DFT results

RPA@r2SCAN predicts that C3 N4 Si1 [Pm] has a formation energy of 0.35 eV/atom.
r2SCAN predicts that CaScCu2Si2 [P-3m1] has a formation energy of -0.58 eV/atom.
LDA predicts that Mo1 W3 [Pmm2] (remark: doubtful: it includes the strain energy of another functional's geometry) has a formation energy of 0.11 eV/atom.
HSE06+D3(BJ) gives Hf1 Se6 Ti1 Zr1 [P3m1] a formation energy of -1.43 eV/atom.
PBEsol predicts that Rh2 Zr1 [P6₃/mmc] has a formation energy of -0.72 eV/atom.
r2SCAN gives Bi1 Cs2 P1 Sr2 [P4mm] a formation energy of -0.90 eV/atom.
PET-OMat-S (machine-learned potential) gives S1 Se3 Sr4 [Pm3̄m] a formation energy of -2.08 eV/atom.
r2SCAN+D3(BJ) predicts that BiSb3S4Br4 [P1] has a formation energy of -0.67 eV/atom.
PBEsol predicts that K1 Li6 O6 P1 [R3̄m] has a formation energy of -1.98 eV/atom.
PBEsol gives MgSnS2 [P3m1] a formation energy of -0.87 eV/atom.
HSE06 predicts that Li1 Mg3 O4 Tl1 [Cm] has a formation energy of -2.10 eV/atom.
PBEsol+D3 gives Cd1 Hg1 Mg2 Se4 [I4̄] a formation energy of -0.80 eV/atom.